First-principles data

ScCo2ZnGe2 (space group P-3m1) / PBEsol+DMFT / long-time d-shell moment in the paramagnet (maximum over sites): 0.145 Bohr magnetons / largest instantaneous d-shell moment m$_{inst}$: 1.366 Bohr magnetons / mass enhancement m*/m: 1.290
SrRhGeSi$_2$ (space group #107), gallium substituting for silicon, 1 out of 10 / PBEsol / DOS near E$_F$ (about ±0.4 eV): 0.399 states/eV per atom
Ca$_2$TeO$_5$ (space group #15), neutral tellurium vacancy, 32-atom host supercell / PBEsol / M$_{tot}$ per cell: 2 Bohr magnetons / highest spin magnetic moment among all atomic sites: 0.496 Bohr magnetons
Ba$_2$TiMnSe$_6$ (space group #164), (10-10) face, film thickness 12.0 Å / PBEsol (remark: not the ground state) / net magnetic moment μ: 0.28 μ_B/atom
Zr$_3$O (space group #182), palladium substituting for zirconium, 1 out of 18 / TM (remark: doubtful: it includes the strain energy of another functional's geometry) / energy of substitution: 0.78 eV
In$_3$GaSe$_4$ (space group #6) / SevenNet-0+D3(BJ) (machine-learned potential) (remark: without LO-TO splitting) / maximum zone-center phonon frequency (no LO-TO splitting): 251 cm^-1
Mg$_3$RuPd$_2$Sn$_3$ (space group #189), germanium substituting for tin, 1 out of 9 / PBEsol / energy of substitution: 0.03 eV
K$_2$Se$_5$ (space group #12), (110) face, film thickness 12.3 Å / LDA / electron affinity χ: 2.57 eV
ScCu$_9$Al$_2$ (space group #12), neutral copper vacancy (6-fold site), relative to the pure elements, supercell of 36 atoms / HSE06 (remark: doubtful: it includes the strain energy of another functional's geometry) / defect formation energy: -0.37 eV
Ta$_4$Mo$_3$ (space group #160), (11-20) face, film thickness 9.1 Å / r2SCAN / DOS near E$_F$ (about ±0.2 eV): 0.830 states/eV per atom
InGa6P3As4 (space group P1), neutral P-on-As antisite (site 4 of 4), 28-atom cell, from the pure elements / PBEsol+D3(BJ) (remark: doubtful: it includes the strain energy of another functional's geometry) / defect formation energy: -0.09 eV
MgZnO$_2$ (space group #129), (100) face, film thickness 9.0 Å / HSE06 / surface energy σ: 1.94 J m-2
MgIrCoAl (space group #216) / optB86b-vdW / DOS near E$_F$ (about ±0.4 eV): 0.737 states/eV per atom
2H-ScCuO$_2$, yttrium substituting for scandium, 1 out of 8 / HSE06 / calculated widest band gap in the vicinity of the Fermi level: 3.623 eV / calculated energy separation between the highest filled and lowest empty states: 3.623 eV; vs lab value: undoped ScCuO2 (phase not stated): band gap = 3.5 eV
Fe3Co2Ni (space group P4mm) / r2SCAN / net magnetic moment μ: 2.06 μ_B/atom
Pt4NiGa (space group Cmmm), (010) surface, 11.1 Å film / r2SCAN / work function φ: 5.54 eV
CsCl-type GdCu / HSE06 / net magnetic moment μ: 3.64 μ_B/atom
Cu$_2$Ge$_3$O$_8$ (space group #12), (100) face, film thickness 9.6 Å / PBEsol (remark: not the ground state) / work function φ: 6.10 eV
Zr2Ti6Si7Ge (space group Cm), neutral Si vacancy (site 3 of 5), 32-atom cell / PBEsol / DOS near E$_F$ (about ±0.4 eV): 0.531 states/eV per atom
fluorite CaF$_2$, nickel substituting for calcium, 1 out of 8 / r²SCAN+rVV10 (remark: doubtful: the run may have ended in a false, metastable or unconverged electronic or spin state) / energy of substitution: 8.30 eV
In$_3$GaBi$_4$ (space group #215), tin substituting for gallium, 1 out of 4 / r2SCAN / cell length a: 6.480 Å / average distance from the impurity site to the 10 nearest atoms: 3.267 Å / relative change in mean atomic volume: 1.067 %
Zn$_6$S$_4$SeTe (space group #8), neutral sulfur vacancy (site 3 of 4), 36-atom host supercell / HSE06 / avg. 1NN radial relaxation around the defect (+ outward, − inward): -0.171 Å / largest atomic shift in the host crystal: 0.772 Å
AuGaS$_2$ (space group #166), arsenic substituting for sulfur, 1 out of 14 / r2SCAN / energy of substitution: 2.07 eV
Ca$_3$Ni$_2$Zn$_2$Sb$_4$ (space group #164), copper substituting for zinc, 1 out of 6 / r²SCAN+SOC / DOS near E$_F$ (about ±0.4 eV): 0.543 states/eV per atom